DFT results

Be$_{2}$Mg$_{4}$TeSe$_{2}$S$_{3}$ (space group Cm, No. 8) by PBEsol => orientationally averaged effective hole mass (harmonic average) 0.497 m₀, mixing energy relative to BeMg$_{2}$Te$_{2}$Se and BeMg$_{2}$SeS$_{2}$ in the Cm structure 53.68 meV/atom
CdHg$_{2}$S$_{3}$ (space group Cc, No. 9) by r²SCAN => orientationally averaged effective hole mass (harmonic average) 0.121 m₀
Ca2CdO3 (space group Immm) by PBEsol => orientationally averaged effective hole mass (harmonic average) 1.095 m₀, G$_{Hill}$ 66.16 GPa, polycrystalline Young's modulus (Hill) 168.4 GPa, Poisson's ratio (Voigt–Reuss–Hill average) 0.272, longitudinal wave velocity of the polycrystalline aggregate 6.493 km/s
AuBS2 (space group P21) by r²SCAN => orientationally averaged effective hole mass (harmonic average) 0.674 m₀, G$_{Hill}$ 31.95 GPa, polycrystalline Young's modulus (Hill) 80.27 GPa, Poisson's ratio (Voigt–Reuss–Hill average) 0.256, longitudinal wave velocity of the polycrystalline aggregate 3.958 km/s, shear sound speed (polycrystalline) 2.266 km/s
LiRhS2 (space group P-3m1) by PBEsol => orientationally averaged effective hole mass (harmonic average) 1.155 m₀, G$_{Hill}$ 40.84 GPa, polycrystalline Young's modulus (Hill) 103.9 GPa, C$_{11}$ 173.3 GPa, C$_{12}$ 62.73 GPa
PbBi2S4 (space group R-3m) by SCAN => orientationally averaged effective hole mass (harmonic average) 0.682 m₀
MgGeO$_{3}$ (magnesium metagermanate) (space group P2$_{1}$/m, No. 11) by PBEsol+D3(BJ) => orientationally averaged effective hole mass (harmonic average) 3.402 m₀
B$_{3}$AlNAsP$_{2}$ (space group Pm, No. 6) by HSE06 => orientationally averaged effective hole mass (harmonic average) 0.287 m₀, mixing energy relative to B$_{3}$AlNP$_{3}$ and B$_{3}$AlNAs$_{3}$ in the Amm2 structure 23.98 meV/atom
BaAlGaSe$_{4}$ (space group Ama2, No. 40) by r²SCAN (remark: doubtful: two programs disagree under PBEsol) => orientationally averaged effective hole mass (harmonic average) 0.732 m₀
GaAl$_{4}$P$_{4}$Sb (space group C2, No. 5) by PBEsol => orientationally averaged effective hole mass (harmonic average) 0.370 m₀
MgZnGe4O10 (space group C2) by r²SCAN (remark: doubtful) => orientationally averaged effective hole mass (harmonic average) 2.694 m₀
Pb$_{4}$Cd$_{3}$Te$_{3}$Se$_{4}$ (space group Cm, No. 8) by r²SCAN => orientationally averaged effective hole mass (harmonic average) 0.245 m₀
Hf$_{2}$Pt$_{3}$S$_{7}$Se$_{3}$ (space group Cm, No. 8) by r2SCAN+D3(BJ) => orientationally averaged effective hole mass (harmonic average) 0.342 m₀
CaZnO$_{2}$ (space group P3$_{1}$21, No. 152) by PBEsol+D3(BJ) => orientationally averaged effective hole mass (harmonic average) 3.029 m₀
FeOsIn$_{6}$ (space group Pmn2$_{1}$, No. 31) by PBEsol (remark: doubtful: the gap is so narrow that the bands may be inverted) => orientationally averaged effective hole mass (harmonic average) 0.949 m₀
HgZn$_{4}$S$_{4}$Se (space group Imm2, No. 44) by PBEsol => orientationally averaged effective hole mass (harmonic average) 0.290 m₀, G$_{Hill}$ 27.68 GPa, polycrystalline Young's modulus (Hill) 73.57 GPa, Poisson's ratio (Voigt–Reuss–Hill average) 0.329, longitudinal wave velocity of the polycrystalline aggregate 4.530 km/s
YTaN$_{2}$O (space group Pmc2$_{1}$, No. 26) by r²SCAN (remark: doubtful) => orientationally averaged effective hole mass (harmonic average) 1.626 m₀
K$_{2}$SnI$_{6}$ (space group P2$_{1}$/c, No. 14) by PBEsol (remark: doubtful) => orientationally averaged effective hole mass (harmonic average) 2.047 m₀
ZnScAlSnN$_{4}$ (space group Pm, No. 6) by PBEsol => orientationally averaged effective hole mass (harmonic average) 0.438 m₀, G$_{Hill}$ 61.51 GPa, polycrystalline Young's modulus (Hill) 163.1 GPa, highest Γ-point phonon frequency of the simulation cell 683.0 cm^-1, mixing energy relative to ZnSc$_{2}$SnN$_{4}$ and ZnAl$_{2}$SnN$_{4}$ in the Pm structure 18.29 meV/atom, Poisson's ratio (Voigt–Reuss–Hill average) 0.326
CdCl2-type nickel dioxide, isolated sheet, 1 layer by r2SCAN+D3(BJ) => orientationally averaged effective hole mass (harmonic average) 3.707 m₀
Ga2Al3P4As (space group Imm2) by r²SCAN => orientationally averaged effective hole mass (harmonic average) 0.290 m₀
SrLu$_{2}$F$_{8}$ (space group C2/m, No. 12) by r²SCAN => orientationally averaged effective hole mass (harmonic average) 4.078 m₀, median optical transition energy 13.30 eV
YScTa$_{2}$Ir$_{4}$Sb$_{4}$ (space group Pm, No. 6) by PBEsol => orientationally averaged effective hole mass (harmonic average) 0.720 m₀
CoSb$_{2}$O$_{3}$Br$_{2}$ (space group P$\bar{1}$, No. 2), isolated sheet, 1 layer by HISS (remark: not the ground state) => orientationally averaged effective hole mass (harmonic average) 0.981 m₀, maximum spin magnetic moment on a single atom 2.638 Bohr magnetons
CaMnCl6 (space group C2) by rVV10 (remark: doubtful) => orientationally averaged effective hole mass (harmonic average) 2.592 m₀
NaAg$_{3}$ZrSeS$_{3}$ (space group R3m, No. 160) by r2SCAN+rVV10 => orientationally averaged effective hole mass (harmonic average) 0.712 m₀, mixing energy relative to NaAg$_{3}$ZrSe$_{4}$ and NaAg$_{3}$ZrS$_{4}$ in the P$\bar{4}$3m structure -1.733 meV/atom
MgZn$_{3}$Se$_{3}$Te (space group P3m1, No. 156) by PBEsol => orientationally averaged effective hole mass (harmonic average) 0.267 m₀, G$_{Hill}$ 22.08 GPa, polycrystalline Young's modulus (Hill) 58.46 GPa, C$_{11}$ 86.95 GPa, C$_{12}$ 42.32 GPa
Ge$_{2}$ZrF$_{8}$ (space group C2/m, No. 12), isolated sheet, 1 layer by rVV10 (remark: doubtful) => orientationally averaged effective hole mass (harmonic average) 1.635 m₀
AuSbS$_{2}$ (space group P$\bar{1}$, No. 2) by LDA => orientationally averaged effective hole mass (harmonic average) 0.466 m₀
Ge3S2I2 (space group C2/m), sheet, 2 layers by GAM (remark: doubtful) => orientationally averaged effective hole mass (harmonic average) 0.195 m₀
BaSr$_{3}$Cu$_{2}$As$_{2}$O$_{2}$ (space group Pm, No. 6) by r²SCAN => orientationally averaged effective hole mass (harmonic average) 0.338 m₀, G$_{Hill}$ 36.05 GPa, polycrystalline Young's modulus (Hill) 89.96 GPa, mixing energy relative to Ba$_{2}$CuAsO and Sr$_{2}$CuAsO in the P21/m structure 18.32 meV/atom, Poisson's ratio (Voigt–Reuss–Hill average) 0.248, longitudinal wave velocity of the polycrystalline aggregate 4.486 km/s
Ti$_{2}$GeO$_{6}$ (space group C2/c, No. 15) by HSE06 (remark: doubtful) => orientationally averaged effective hole mass (harmonic average) 3.148 m₀